DFT results

## monoclinic HfO₂, Pb_Hf defect, net spin 1 μB at charge -1 and 0 μB at charge -2
HISS results
remark: one charge is never the lowest (negative U); such values missed their lab check
vertical emission energy if radiative (electron capture at charge -1): 1.71 eV
vertical photoionization energy (electron release from charge -2): 4.03 eV

## beta-Si₃N₄, P_N defect, on the N site with 3 Si neighbours at a mean 1.74 Å, net spin 1 μB at charge +1 and 0 μB at charge 0, in a metastable form at charge +1
DFT-r2SCAN results
remark: one charge is never the lowest (negative U); such energies were too low in their lab check
vertical emission energy if radiative (electron capture at charge +1): 3.65 eV
vertical photoionization energy (hole release from charge +1): 1.33 eV